Relaxed structures from a DFT study of Sc on Zn's site in Zn2SnO4 (P4122)

They can include metastable forms and reference structures, such as a clean host or a free molecule. Learned potentials proposed many of the starting structures, and made any amorphous part.

A periodic cell (O64ScSn16Zn31, charge +1), relaxed in r2SCAN with forces of up to 0.24 eV/Å left:
112
Lattice="6.133 6.133 -8.6148 6.133 -6.133 -8.6148 -6.133 6.133 -8.6148" pbc="T T T"
O 6.057 4.596 -23.652
Zn 4.699 6.132 -23.636
O 4.561 3.213 -21.627
O 4.561 6.081 -21.575
O 7.709 3.21 -21.457
Zn 6.135 4.764 -21.536
O 2.937 4.556 -19.467
Sn 7.564 3.069 -19.39
O 6.194 4.571 -19.441
O 2.929 1.571 -19.305
O 6.193 1.566 -19.326
O 9.059 1.579 -19.287
O 2.92 7.715 -19.297
Zn 4.585 4.586 -18.305
O 7.69 0.046 -17.281
O 1.579 0.063 -17.265
O 1.562 2.908 -17.321
O 7.701 2.935 -17.314
O 1.568 6.188 -17.287
O 1.575 9.059 -17.314
O 4.572 0.047 -17.181
O 10.685 0.064 -17.198
Sn 3.111 1.442 -17.243
Zn 6.132 1.368 -17.23
Sn 9.15 1.442 -17.222
O 4.564 6.193 -17.175
Sn 3.066 7.567 -17.229
O 4.562 2.934 -17.148
Zn 7.676 4.588 -16.158
Zn 1.562 4.589 -16.143
Zn 1.566 10.669 -16.132
O 3.205 1.579 -15.177
O 9.336 1.57 -15.16
O 3.206 7.711 -15.161
Zn 4.759 -0.004 -15.07
O -0.066 1.572 -15.135
O 6.071 1.566 -15.136
Sn -1.463 3.085 -15.053
Sn 4.701 3.07 -15.071
Zn -1.376 6.146 -15.078
Zn 4.753 6.139 -15.078
O -0.058 7.709 -15.134
Sn -1.435 9.206 -15.082
O 3.207 -1.576 -14.994
O 6.073 -1.566 -15.016
O 9.338 -1.565 -14.996
O -0.069 4.56 -15.029
O 3.203 4.553 -14.993
O 6.069 4.572 -15.021
Zn 1.582 1.56 -13.983
Zn 7.669 1.562 -13.983
Zn 1.56 7.693 -14.005
O 4.558 -2.926 -13.005
O 4.565 -0.055 -12.974
O -1.587 3.204 -13.003
O 4.554 3.209 -13.003
O -1.57 6.072 -12.984
O 4.562 6.073 -12.974
Sn 3.07 -1.434 -12.924
Zn 6.13 -1.369 -12.924
Sn 9.202 -1.434 -12.926
O 1.569 -0.059 -12.874
O 7.702 -0.06 -12.864
Sn 3.061 4.699 -12.924
Zn 0.001 4.764 -12.923
Zn 6.13 4.763 -12.925
O 1.566 6.077 -12.873
O 7.718 -2.928 -12.843
O 1.572 3.206 -12.843
O 7.703 3.213 -12.836
Zn -1.537 7.694 -11.865
Zn 4.548 7.693 -11.867
Zn -1.562 1.564 -11.826
Zn 4.571 1.559 -11.841
O 2.927 -1.58 -10.855
O -3.206 4.568 -10.853
O 2.924 4.557 -10.853
Sn 7.592 -3.052 -10.793
O 6.199 -1.574 -10.818
Zn 1.377 0.005 -10.77
Zn 7.506 0.012 -10.769
Sn 1.429 3.065 -10.771
Sn 7.565 3.074 -10.767
O 0.057 4.567 -10.831
O 6.207 4.597 -10.81
Zn 1.371 6.129 -10.778
O 6.195 -4.564 -10.715
O 0.058 1.566 -10.713
O 2.925 1.578 -10.686
O 6.189 1.575 -10.712
Zn 4.569 -1.545 -9.704
Zn 4.565 4.537 -9.716
Zn -1.551 4.558 -9.698
O 1.567 0.062 -8.673
O 1.578 2.926 -8.703
Sc 6.133 -4.761 -8.617
O 4.563 0.054 -8.561
Zn -0.001 1.375 -8.615
Sn 3.066 1.435 -8.616
Zn 6.132 1.368 -8.615
O 4.569 -3.227 -8.525
O -1.579 2.927 -8.53
O 4.556 2.928 -8.534
Zn 1.548 4.557 -7.535
O -0.059 1.567 -6.518
O 3.21 1.582 -6.549
Sn -1.432 3.065 -6.461
O 3.192 -1.577 -6.381
Zn 1.561 1.565 -5.405
Sn 3.063 -1.435 -4.309
O 1.571 -0.052 -4.272
Zn 1.434 -0.002 -2.211

A periodic cell (O64ScSn16Zn31, charge +1), relaxed in r2SCAN with forces of up to 0.15 eV/Å left:
112
Lattice="6.133 6.133 -8.6148 6.133 -6.133 -8.6148 -6.133 6.133 -8.6148" pbc="T T T"
Zn 4.707 6.112 -23.7
O 6.074 4.577 -23.631
O 4.557 3.205 -21.622
O 4.577 6.072 -21.591
Zn 6.115 4.706 -21.525
O 7.711 3.197 -21.446
Zn 4.563 7.691 -20.452
O 2.925 4.558 -19.467
Sn 7.562 3.062 -19.376
O 6.194 4.568 -19.438
O 2.927 1.577 -19.318
O 6.189 1.564 -19.326
O 9.058 1.576 -19.301
O 2.928 7.714 -19.299
Zn 4.569 4.581 -18.311
O 1.567 0.073 -17.257
O 7.7 0.053 -17.284
Sn 3.079 1.438 -17.269
O 1.577 2.923 -17.311
O 7.707 2.926 -17.31
O 1.57 6.198 -17.287
O 1.579 9.06 -17.316
O 4.564 0.056 -17.171
O 10.698 0.062 -17.175
Zn 6.137 1.367 -17.228
Sn 9.193 1.433 -17.236
O 4.565 6.192 -17.176
Sn 3.069 7.571 -17.231
O 4.555 2.928 -17.146
Zn 1.556 4.592 -16.166
Zn 1.559 10.689 -16.156
O 3.198 1.582 -15.176
O 9.332 1.575 -15.164
O 3.212 7.71 -15.16
Zn 4.777 -0.018 -15.08
O -0.086 1.572 -15.116
O 6.063 1.565 -15.129
Sn -1.48 3.087 -15.086
Sn 4.718 3.084 -15.085
Zn -1.369 6.139 -15.074
Zn 4.759 6.147 -15.078
O -0.053 7.7 -15.131
Sn -1.429 9.198 -15.078
O 3.207 -1.579 -14.982
O 6.079 -1.569 -15.016
O 9.342 -1.576 -14.99
O -0.057 4.544 -15.018
O 3.193 4.539 -14.984
O 6.076 4.583 -15.019
Sc 1.557 1.557 -13.995
Zn 7.685 1.564 -13.996
Zn 1.564 7.685 -14.006
O 4.572 -2.939 -13.007
O 4.542 -0.056 -12.978
O -1.578 3.206 -13.014
O 4.538 3.197 -13.017
O -1.567 6.076 -12.979
O 4.576 6.081 -12.979
Sn 3.087 -1.482 -12.91
Zn 6.138 -1.365 -12.922
Sn 9.199 -1.433 -12.92
O 1.574 -0.087 -12.878
O 7.703 -0.053 -12.87
Sn 3.083 4.715 -12.914
Zn -0.011 4.774 -12.918
Zn 6.142 4.767 -12.921
O 1.568 6.063 -12.872
O 7.712 -2.921 -12.838
O 1.587 3.195 -12.817
O 7.708 3.212 -12.839
Zn -1.554 7.692 -11.852
Zn 4.584 1.561 -11.832
O 2.929 4.556 -10.852
Sn 7.564 -3.062 -10.773
O 2.921 -1.574 -10.849
O 6.19 -1.561 -10.826
Zn 7.513 0.005 -10.769
Sn 7.566 3.067 -10.769
O -3.209 4.562 -10.849
O 0.061 4.567 -10.829
O 6.193 4.57 -10.825
Zn 1.374 6.138 -10.771
O 6.195 -4.567 -10.72
Zn 1.379 -0.014 -10.727
O 0.074 1.565 -10.734
O 2.922 1.575 -10.682
O 6.193 1.567 -10.713
Sn 1.438 3.077 -10.729
Zn 4.578 -1.554 -9.693
Zn -1.561 4.571 -9.696
Zn 4.582 4.571 -9.691
Zn 6.118 -4.756 -8.652
O 1.57 0.063 -8.658
O 1.578 2.926 -8.68
O 4.568 0.055 -8.557
Zn 0 1.369 -8.612
Sn 3.072 1.434 -8.607
Zn 6.135 1.375 -8.617
O 4.557 -3.21 -8.532
O -1.57 2.927 -8.535
O 4.559 2.928 -8.531
Zn 1.556 -1.553 -7.537
Zn 1.563 4.576 -7.526
O -0.052 1.568 -6.518
O 3.214 1.579 -6.543
Sn -1.425 3.063 -6.467
O 3.194 -1.56 -6.376
Zn 1.564 1.564 -5.387
Sn 3.064 -1.428 -4.303
O 1.57 -0.051 -4.252
Zn -1.555 1.557 -3.226
Zn 1.375 0 -2.155

A periodic cell (O160ScSn40Zn79, charge +1), relaxed in r2SCAN:
280
Lattice="6.133 12.266 -8.6148 6.133 12.266 8.6148 12.266 -6.133 -8.6148" pbc="T T T"
O 18.331 7.705 -15.132
Zn 16.962 6.127 -15.019
O 16.824 3.211 -13.009
O 16.824 6.073 -12.961
O 16.809 9.335 -12.99
Sn 15.324 4.689 -12.912
O 13.83 6.071 -12.864
Zn 18.397 10.895 -12.913
O 13.842 9.339 -12.834
O 19.969 9.339 -12.84
Zn 16.833 7.686 -11.82
Zn 13.644 0.006 -10.771
Sn 13.693 3.06 -10.765
O 15.188 4.549 -10.847
O 12.323 4.562 -10.823
Zn 13.637 6.128 -10.762
Sn 13.696 9.196 -10.763
Sn 19.83 9.199 -10.765
O 12.326 10.7 -10.824
O 15.189 10.686 -10.844
O 18.455 10.698 -10.822
Zn 19.774 12.264 -10.767
O 12.321 1.559 -10.713
O 15.194 1.575 -10.686
O 12.322 7.698 -10.714
O 15.188 7.707 -10.68
O 18.459 7.696 -10.714
O 18.457 13.827 -10.716
O 21.33 13.845 -10.686
Zn 10.702 4.576 -9.698
Zn 16.838 4.576 -9.694
Zn 10.717 10.696 -9.694
Zn 16.839 10.709 -9.691
O 13.835 0.053 -8.671
O 13.841 2.921 -8.696
O 13.833 6.189 -8.666
O 7.715 9.062 -8.698
O 13.841 9.057 -8.694
O 13.841 12.32 -8.667
O 19.965 12.323 -8.669
O 19.978 15.191 -8.701
Sc 12.267 -4.769 -8.612
O 10.699 0.05 -8.556
Zn 12.266 1.376 -8.614
Sn 15.334 1.436 -8.616
O 10.702 6.188 -8.561
O 16.833 6.191 -8.562
Zn 12.268 7.504 -8.613
Zn 18.4 7.506 -8.613
Sn 9.206 7.562 -8.615
Sn 15.331 7.564 -8.61
O 7.714 12.329 -8.642
O 10.715 12.316 -8.561
O 16.837 12.323 -8.559
Zn 12.29 13.638 -8.603
Zn 18.4 13.641 -8.614
Sn 15.34 13.698 -8.619
Sn 21.464 13.695 -8.616
O 10.69 2.925 -8.534
O 10.69 9.061 -8.529
O 16.82 9.059 -8.531
O 16.823 15.194 -8.532
Zn 13.827 -1.536 -7.521
Zn 7.69 4.571 -7.546
Zn 13.821 4.569 -7.542
Zn 7.71 10.666 -7.513
Zn 13.824 10.702 -7.54
Zn 19.953 10.702 -7.546
Zn 19.942 16.826 -7.541
O 9.331 13.849 -6.556
O 9.338 -4.564 -6.542
Zn 10.89 0.008 -6.456
O 9.343 1.573 -6.547
O 12.209 1.564 -6.516
O 15.475 1.577 -6.544
Sn 10.834 3.067 -6.464
Zn 10.889 6.129 -6.462
Zn 17.023 6.131 -6.463
O 6.078 7.712 -6.519
O 9.34 7.713 -6.545
O 12.209 7.694 -6.514
O 15.477 7.708 -6.54
O 18.339 7.698 -6.512
Sn 4.7 9.204 -6.462
Sn 10.84 9.194 -6.459
Sn 16.967 9.201 -6.463
Zn 10.896 12.264 -6.452
Zn 17.023 12.266 -6.461
O 12.203 13.832 -6.514
O 15.473 13.84 -6.546
O 18.34 13.832 -6.513
O 21.607 13.85 -6.547
Sn 10.838 15.337 -6.454
Sn 16.963 15.332 -6.461
Zn 17.016 18.396 -6.462
Sn 10.8 -3.049 -6.425
O 9.323 -1.579 -6.37
O 12.198 -1.58 -6.409
O 9.337 4.553 -6.38
O 12.209 4.565 -6.406
O 15.472 4.556 -6.377
O 6.06 10.726 -6.424
O 9.345 10.69 -6.375
O 12.209 10.698 -6.404
O 15.472 10.685 -6.376
O 18.342 10.699 -6.404
O 12.206 16.834 -6.407
O 15.467 16.819 -6.38
O 18.337 16.832 -6.404
O 21.601 16.832 -6.377
Zn 7.695 1.558 -5.392
Zn 13.829 1.557 -5.389
Zn 7.696 7.684 -5.389
Zn 13.828 7.685 -5.391
Zn 7.708 13.826 -5.356
Zn 13.83 13.82 -5.389
Zn 19.959 13.82 -5.391
Zn 19.93 19.958 -5.364
O 10.698 -0.063 -4.362
O 4.555 3.208 -4.396
O 10.689 3.205 -4.394
O 16.826 3.211 -4.388
O 4.573 6.08 -4.366
O 10.7 6.071 -4.362
O 16.836 6.07 -4.353
O 10.69 9.339 -4.39
O 16.827 9.338 -4.387
O 10.696 12.208 -4.362
O 16.833 12.204 -4.356
O 10.681 15.47 -4.39
O 16.82 15.473 -4.391
O 10.699 18.339 -4.362
O 16.829 18.34 -4.363
Zn 6.13 -1.375 -4.306
Sn 9.189 -1.423 -4.292
O 7.693 -0.054 -4.251
O 13.83 -0.06 -4.257
Sn 9.198 4.697 -4.31
Sn 15.33 4.697 -4.31
Zn 6.137 4.756 -4.311
Zn 12.265 4.755 -4.31
O 7.7 6.073 -4.255
Sn 9.201 10.829 -4.303
Sn 15.331 10.833 -4.309
Zn 6.132 10.884 -4.303
Zn 12.265 10.891 -4.306
Zn 18.398 10.895 -4.312
O 7.695 12.203 -4.258
O 13.832 12.205 -4.253
O 19.966 12.204 -4.251
Sn 9.198 16.968 -4.304
Zn 12.266 17.024 -4.306
Sn 15.329 16.965 -4.31
Zn 18.392 17.022 -4.305
O 13.831 18.342 -4.251
O 7.71 3.202 -4.226
O 13.846 3.203 -4.225
O 13.835 6.075 -4.25
O 7.707 9.34 -4.23
O 13.85 9.333 -4.223
O 19.987 9.336 -4.233
O 13.841 15.469 -4.226
O 19.976 15.464 -4.222
Zn 4.594 1.562 -3.25
Zn 16.823 7.693 -3.252
Zn 10.711 1.564 -3.237
Zn 4.579 7.695 -3.235
Zn 10.708 7.69 -3.236
Zn 10.71 13.825 -3.23
Zn 16.84 13.829 -3.237
Zn 10.711 19.959 -3.237
Zn 16.842 19.956 -3.235
Sn 7.569 3.064 -2.157
Sn 13.695 3.06 -2.157
O 2.941 4.555 -2.243
O 6.195 4.565 -2.212
O 9.059 4.553 -2.24
O 12.324 4.562 -2.209
O 15.19 4.556 -2.237
Zn 7.511 6.132 -2.156
Zn 13.633 6.127 -2.16
Sn 7.564 9.195 -2.156
Sn 13.694 9.201 -2.158
Sn 19.863 9.217 -2.182
O 6.19 10.698 -2.208
O 9.056 10.689 -2.237
O 12.326 10.701 -2.208
O 15.197 10.681 -2.236
O 18.466 10.686 -2.2
Zn 13.642 12.269 -2.155
Sn 13.698 15.333 -2.156
O 9.055 16.821 -2.237
O 12.324 16.835 -2.209
O 15.19 16.822 -2.239
Zn 13.641 18.4 -2.154
Sn 13.702 21.466 -2.154
Zn 7.508 0 -2.149
O 2.927 1.571 -2.069
O 6.187 1.567 -2.093
O 9.062 1.574 -2.073
O 6.19 7.697 -2.101
O 9.061 7.711 -2.073
O 12.327 7.698 -2.1
O 15.2 7.714 -2.053
O 18.466 7.704 -2.091
Zn 7.508 12.262 -2.149
O 9.057 13.842 -2.075
O 12.324 13.832 -2.101
O 15.194 13.842 -2.072
O 12.324 19.975 -2.098
O 15.196 19.984 -2.069
Zn 16.832 4.534 -1.102
Zn 4.59 4.591 -1.08
Zn 10.703 4.575 -1.084
Zn 10.703 10.712 -1.084
Zn 16.835 10.722 -1.088
Zn 10.705 16.845 -1.083
O 1.559 2.903 -0.087
O 7.711 2.922 -0.085
O 7.694 6.19 -0.055
O 13.811 6.183 -0.052
O 7.707 9.058 -0.085
O 13.839 9.073 -0.08
O 7.701 12.325 -0.052
O 13.834 12.327 -0.057
O 7.709 15.189 -0.083
O 13.844 15.192 -0.086
O 13.834 18.46 -0.055
Sn 3.12 1.436 -0.008
O 16.818 6.196 0.032
Zn 6.133 7.511 0
Zn 12.239 7.513 -0.011
Sn 9.193 7.564 -0.001
Sn 15.275 7.565 0.013
Zn 12.266 13.645 -0.002
Sn 9.203 13.698 -0.004
Sn 15.335 13.701 -0.003
Zn 12.268 19.771 -0.001
O 4.559 2.94 0.084
O 4.566 6.193 0.058
O 10.692 6.189 0.052
O 16.838 9.032 0.095
O 4.555 9.062 0.083
O 10.685 9.06 0.077
O 10.702 12.325 0.051
O 10.687 15.196 0.077
O 10.701 18.46 0.053
O 10.687 21.329 0.083
Zn 7.688 4.571 1.07
Zn 7.687 10.703 1.068
Zn 13.807 10.724 1.079
O 6.075 7.703 2.101
O 9.338 7.71 2.068
O 12.207 7.699 2.093
Sn 10.831 9.197 2.146
O 9.344 13.844 2.067
O 12.208 13.833 2.097
Sn 10.837 15.336 2.145
Zn 10.898 18.405 2.15
O 3.201 4.551 2.238
Zn 4.761 6.138 2.156
Sn 4.701 9.202 2.153
O 6.076 10.701 2.209
O 9.337 10.684 2.232
O 12.201 10.7 2.212
Zn 10.889 12.269 2.15
O 9.339 16.823 2.229
O 12.208 16.837 2.205
Zn 7.694 7.686 3.226
Zn 7.699 13.821 3.211
O 10.688 9.336 4.219
Sn 9.202 10.823 4.295
Zn 6.135 10.885 4.304
O 10.695 12.205 4.252
Sn 9.209 16.976 4.292
O 7.709 9.341 4.393
O 7.705 12.208 4.351
O 6.211 10.726 6.424
O 9.063 10.699 6.377
Zn 7.572 12.263 6.41

A periodic cell (O64ScSn16Zn31, charge +1), relaxed in HSE06 with forces of up to 0.20 eV/Å left:
112
Lattice="6.133 6.133 -8.6148 6.133 -6.133 -8.6148 -6.133 6.133 -8.6148" pbc="T T T"
O 6.045 4.584 -23.655
Zn 4.696 6.13 -23.643
O 4.551 3.207 -21.635
O 4.558 6.067 -21.58
Zn 6.135 4.749 -21.538
O 7.719 3.205 -21.446
Zn 4.575 7.688 -20.441
O 2.938 4.544 -19.479
Sn 7.574 3.069 -19.388
O 6.211 4.562 -19.438
O 2.926 1.577 -19.292
O 6.207 1.575 -19.332
O 9.066 1.588 -19.279
O 2.923 7.724 -19.287
Zn 4.593 4.593 -18.309
O 1.571 0.084 -17.255
O 7.697 0.064 -17.279
O 1.555 2.903 -17.323
O 7.715 2.94 -17.319
O 1.572 6.204 -17.284
O 1.585 9.067 -17.321
O 4.566 0.065 -17.183
O 10.692 0.086 -17.208
Sn 3.107 1.444 -17.241
Zn 6.132 1.383 -17.231
Sn 9.154 1.444 -17.224
O 4.559 6.208 -17.18
Sn 3.066 7.575 -17.229
O 4.548 2.939 -17.142
Zn 1.553 4.598 -16.144
Zn 1.564 10.677 -16.129
O 3.199 1.588 -15.184
O 9.339 1.578 -15.172
O 3.203 7.72 -15.17
Zn 4.752 -0.002 -15.07
O -0.075 1.578 -15.148
O 6.057 1.575 -15.131
Sn -1.467 3.082 -15.055
Sn 4.691 3.071 -15.073
Zn -1.382 6.145 -15.077
Zn 4.745 6.137 -15.079
O -0.071 7.715 -15.13
Sn -1.44 9.206 -15.083
O 3.206 -1.583 -14.98
O 9.337 -1.571 -14.987
O 3.196 4.544 -14.987
O -0.084 4.551 -15.031
O 6.053 4.563 -15.024
Zn 1.573 1.554 -13.981
Zn 7.669 1.555 -13.985
Zn 1.556 7.689 -14.002
O 4.551 -2.932 -13.012
O 4.558 -0.07 -12.971
O -1.594 3.198 -13.01
O 4.544 3.205 -13.015
O -1.576 6.057 -12.98
O 4.558 6.059 -12.971
Sn 3.07 -1.441 -12.921
Zn 6.129 -1.379 -12.926
Sn 9.203 -1.439 -12.926
O 1.573 -0.074 -12.877
O 7.707 -0.075 -12.868
Sn 3.061 4.692 -12.927
Zn 6.129 4.749 -12.924
Zn 0.002 4.753 -12.921
O 1.572 6.063 -12.876
O 7.725 -2.934 -12.836
O 1.58 3.201 -12.836
O 7.713 3.207 -12.828
Zn -1.538 7.688 -11.864
Zn 4.558 7.687 -11.867
Zn 4.575 1.556 -11.845
O 2.934 -1.588 -10.861
O -3.206 4.562 -10.861
O 2.925 4.55 -10.867
Sn 7.597 -3.054 -10.79
O 6.215 -1.583 -10.816
Zn 1.386 0.003 -10.768
Zn 7.513 0.011 -10.77
Sn 1.438 3.067 -10.772
Sn 7.57 3.073 -10.765
O 0.072 4.56 -10.826
O 6.218 4.584 -10.807
Zn 1.378 6.131 -10.778
O 6.206 -4.556 -10.7
O 0.073 1.574 -10.719
O 2.928 1.587 -10.676
O 6.202 1.582 -10.718
Zn 4.578 -1.537 -9.703
Zn 4.566 4.545 -9.718
Zn -1.546 4.566 -9.696
O 1.572 0.076 -8.667
O 1.586 2.932 -8.711
Sc 6.133 -4.753 -8.617
O 4.559 0.07 -8.563
Zn -0.001 1.387 -8.616
Sn 3.066 1.442 -8.617
Zn 6.132 1.383 -8.616
O 4.576 -3.232 -8.523
O -1.587 2.932 -8.522
O 4.547 2.935 -8.528
Zn 1.538 -1.538 -7.539
Zn 1.544 4.566 -7.537
O 3.208 1.591 -6.559
O -0.075 1.574 -6.514
Sn -1.441 3.066 -6.461
O 3.192 -1.589 -6.369
O -0.075 4.559 -6.407
Zn 1.556 1.555 -5.406
Sn 3.062 -1.44 -4.308
O 1.573 -0.066 -4.267
Zn 1.435 -0.003 -2.204

A periodic cell (O64ScSn16Zn31, net moment 1 μB), relaxed in HSE06 with forces of up to 0.13 eV/Å left:
112
Lattice="6.133 6.133 -8.6148 6.133 -6.133 -8.6148 -6.133 6.133 -8.6148" pbc="T T T"
O 6.046 4.586 -23.653
Zn 4.695 6.129 -23.64
O 4.55 3.209 -21.636
O 4.557 6.065 -21.579
Zn 6.136 4.749 -21.538
O 7.717 3.205 -21.449
Zn 4.574 7.688 -20.441
O 2.94 4.547 -19.473
Sn 7.57 3.071 -19.391
O 6.208 4.565 -19.439
O 2.924 1.577 -19.292
O 6.205 1.575 -19.33
O 9.065 1.588 -19.279
O 2.923 7.723 -19.288
Zn 4.593 4.594 -18.307
O 1.568 0.086 -17.259
O 7.696 0.061 -17.28
O 1.556 2.902 -17.327
O 7.715 2.937 -17.321
O 1.572 6.202 -17.285
O 1.584 9.067 -17.319
O 4.568 0.06 -17.182
O 10.695 0.084 -17.203
Sn 3.112 1.441 -17.239
Zn 6.132 1.382 -17.231
Sn 9.154 1.441 -17.222
O 4.559 6.208 -17.178
Sn 3.065 7.574 -17.229
O 4.55 2.938 -17.142
Zn 7.671 4.593 -16.156
Zn 1.554 4.595 -16.145
Zn 1.564 10.678 -16.13
O 3.199 1.587 -15.182
O 9.339 1.576 -15.169
O 3.203 7.718 -15.169
Zn 4.753 -0.001 -15.07
O -0.075 1.577 -15.147
O 6.06 1.575 -15.132
Sn -1.468 3.083 -15.051
Sn 4.693 3.07 -15.073
Zn -1.382 6.144 -15.077
Zn 4.747 6.137 -15.078
O -0.069 7.713 -15.132
Sn -1.437 9.205 -15.084
O 3.205 -1.582 -14.982
O 9.336 -1.572 -14.985
O 3.197 4.546 -14.988
O -0.081 4.551 -15.03
O 6.055 4.564 -15.023
Zn 1.573 1.556 -13.981
Zn 7.67 1.557 -13.984
Zn 1.556 7.689 -14.002
O 4.551 -2.929 -13.013
O 4.559 -0.07 -12.974
O -1.592 3.198 -13.008
O 4.546 3.205 -13.014
O -1.575 6.06 -12.981
O 4.559 6.062 -12.972
Sn 3.067 -1.439 -12.92
Zn 6.13 -1.38 -12.926
Sn 9.199 -1.44 -12.92
O 1.572 -0.071 -12.875
O 7.706 -0.073 -12.866
Sn 3.064 4.694 -12.927
Zn 6.127 4.749 -12.925
Zn 0.001 4.753 -12.922
O 1.572 6.063 -12.874
O 7.722 -2.935 -12.841
O 1.579 3.204 -12.834
O 7.713 3.209 -12.826
Zn -1.54 7.69 -11.863
Zn 4.558 7.69 -11.866
Zn 4.575 1.556 -11.846
O 2.933 -1.587 -10.86
O -3.206 4.561 -10.862
O 2.926 4.551 -10.866
Sn 7.599 -3.048 -10.798
O 6.212 -1.581 -10.818
Zn 1.384 0.004 -10.769
Zn 7.513 0.011 -10.77
Sn 1.438 3.065 -10.769
Sn 7.568 3.071 -10.763
O 0.072 4.56 -10.827
O 6.217 4.585 -10.81
Zn 1.377 6.131 -10.777
O 6.207 -4.556 -10.7
O 0.071 1.573 -10.717
O 2.929 1.585 -10.679
O 6.2 1.58 -10.716
Zn 4.576 -1.537 -9.702
Zn 4.567 4.544 -9.718
Zn -1.547 4.564 -9.697
O 1.571 0.075 -8.669
O 1.585 2.932 -8.709
Sc 6.131 -4.75 -8.616
O 4.559 0.069 -8.562
Zn -0.001 1.388 -8.617
Sn 3.065 1.441 -8.62
Zn 6.132 1.383 -8.617
O 4.575 -3.23 -8.522
O -1.587 2.931 -8.523
O 4.547 2.933 -8.528
Zn 1.545 4.565 -7.536
O 3.208 1.589 -6.56
O -0.073 1.573 -6.516
Sn -1.44 3.065 -6.463
O 3.191 -1.587 -6.374
O -0.074 4.56 -6.406
Zn 1.557 1.554 -5.407
Sn 3.064 -1.44 -4.312
O 1.574 -0.067 -4.269
Zn 1.435 -0.004 -2.208

A periodic cell (O64ScSn16Zn31, charge +1), relaxed in DD-RSH-CAM:
112
Lattice="6.133 6.133 -8.6148 6.133 -6.133 -8.6148 -6.133 6.133 -8.6148" pbc="T T T"
O 6.03 4.576 -23.653
Zn 4.685 6.127 -23.641
O 4.541 3.208 -21.647
O 4.551 6.048 -21.578
Zn 6.136 4.737 -21.536
O 7.727 3.204 -21.435
Zn 4.581 7.682 -20.441
O 2.94 4.537 -19.488
Sn 7.582 3.07 -19.388
O 6.228 4.557 -19.435
O 2.925 1.587 -19.28
O 6.225 1.581 -19.333
O 9.065 1.597 -19.268
O 2.924 7.732 -19.277
Zn 4.598 4.599 -18.307
O 1.576 0.105 -17.257
O 7.703 0.081 -17.277
O 1.565 2.903 -17.338
O 7.725 2.938 -17.333
O 1.578 6.223 -17.282
O 1.593 9.067 -17.332
O 4.561 0.081 -17.185
O 10.688 0.105 -17.206
Zn 6.132 1.393 -17.231
Sn 9.154 1.45 -17.223
Sn 3.11 1.45 -17.24
O 4.552 6.227 -17.182
Sn 3.066 7.584 -17.229
O 4.539 2.938 -17.13
Zn 7.665 4.6 -16.156
Zn 1.548 4.607 -16.142
Zn 1.557 10.684 -16.131
O 3.198 1.597 -15.195
O 9.339 1.587 -15.183
O 3.202 7.727 -15.181
Zn 4.741 -0.002 -15.071
O -0.094 1.585 -15.145
O 6.039 1.582 -15.129
Sn -1.479 3.082 -15.052
Sn 4.682 3.071 -15.074
Zn -1.394 6.144 -15.077
Zn 4.734 6.137 -15.079
O -0.089 7.72 -15.128
Sn -1.448 9.205 -15.083
O 3.204 -1.592 -14.97
O 9.337 -1.581 -14.974
O -0.101 4.545 -15.032
O 3.196 4.536 -14.975
O 6.036 4.557 -15.027
Zn 1.569 1.549 -13.978
Zn 7.662 1.55 -13.984
Zn 1.55 7.682 -14.001
O 4.541 -2.931 -13.025
O 4.552 -0.09 -12.971
O -1.603 3.199 -13.02
O 4.536 3.204 -13.028
O -1.582 6.04 -12.978
O 4.551 6.042 -12.97
Sn 3.067 -1.45 -12.922
Zn 6.13 -1.392 -12.927
Sn 9.202 -1.448 -12.924
O 1.579 -0.091 -12.877
O 7.713 -0.093 -12.869
Zn 0.001 4.741 -12.921
Sn 3.063 4.683 -12.926
Zn 6.128 4.736 -12.926
O 1.579 6.043 -12.877
O 7.733 -2.934 -12.827
O 1.589 3.202 -12.822
O 7.722 3.208 -12.815
Zn -1.531 7.683 -11.863
Zn 4.562 7.682 -11.869
Zn 4.581 1.55 -11.846
O 2.934 -1.596 -10.872
O 2.927 4.541 -10.877
O -3.206 4.552 -10.873
Sn 7.61 -3.051 -10.795
O 6.232 -1.589 -10.815
Zn 1.397 0.004 -10.768
Zn 7.525 0.011 -10.77
Sn 1.449 3.066 -10.77
Sn 7.579 3.071 -10.765
O 0.09 4.553 -10.824
O 6.234 4.575 -10.809
Zn 1.39 6.131 -10.777
O 6.225 -4.548 -10.702
O 0.091 1.58 -10.72
O 2.929 1.595 -10.666
O 6.22 1.587 -10.719
Zn 4.583 -1.526 -9.706
Zn -1.54 4.571 -9.695
Zn 4.574 4.551 -9.716
O 1.579 0.094 -8.666
O 1.594 2.931 -8.722
Sc 6.132 -4.732 -8.616
O 4.553 0.089 -8.565
Zn -0.001 1.399 -8.616
Zn 6.132 1.397 -8.616
Sn 3.065 1.451 -8.618
O 4.565 -3.23 -8.509
O -1.596 2.931 -8.511
O 4.538 2.934 -8.515
Zn 1.538 4.571 -7.537
O 3.207 1.599 -6.571
O -0.093 1.58 -6.513
Sn -1.451 3.066 -6.463
O 3.19 -1.597 -6.359
O -0.093 4.553 -6.409
Zn 1.549 1.549 -5.406
Sn 3.062 -1.448 -4.309
O 1.579 -0.085 -4.269
Zn 1.446 -0.006 -2.206
